Calculated properties

HSE06 run on MnNiSn (11-20) in P63/mmc, 8.6 Å thick (remark: doubtful: it includes the strain energy of another functional's geometry) finished: surface energy per unit area = 1.0 J/m²
HISS run on Sc3Pt2In in P4/mmm, (101) surface, 9.4 Å film finished: calculated band-gap energy = 0.0 eV
LDA (VWN) run on ScHfTe4 in P2/m finished: calculated band-gap energy = 0.0 eV
AM05 run on VPt3 in P63/mmc, (0001) surface, 6.7 Å film finished: magnetic moment = 0.1 μB/atom
r2SCAN+D3(BJ) run on Nb2CSe2 in P-3m1, 2D sheet, 1L finished: calculated band-gap energy = 0.0 eV
r2SCAN+SOC run on Ti2Ta4Nb in P-1 finished: electronic DOS in a window of about ±0.4 eV centered on the Fermi energy = 1.321 states/eV per atom
PBEsol run on TaTi2Mo5 in P42/mmc finished: bulk modulus B = 225 GPa
PBEsol run on nickel nitride (Ni3N) in P6322 finished: calculated band-gap energy = 0.0 eV